BaSrAuGe3 (Fmmm, no. 69)
functional: r²SCAN
resistivity × MFP, worst axis: 150 ×10⁻¹⁶ Ω m²